Simulation summary

[RPBE] Ni segregant at the Ti-terminated Rh(111)/TiN(111) coincidence interface, 1.00 nm² of interface per solute atom, surface cell ratio 16:13, relative rotation 13.9°, residual TiN strain -0.4% / -0.4% (remark: the same calculation in r2SCAN missed its lab check; an idealized interface, with no sites tried inside the TiN; the conductor would break within itself first): Rice-Wang change in the work of separation per solute atom (negative if embrittling) (solute on the Rh fracture surface) = 0.05 eV
[RPBE] tungsten atom replacing iridium at the Σ3 [1-10](111) symmetric tilt grain boundary in IrAl of CsCl type, one solute per 0.62 nm² of boundary area (remark: not checked against measurements; the fracture surfaces are metastable): Rice-Wang change in the work of separation per solute atom (negative if embrittling) (solute left where the cleavage finds it) = 0.48 eV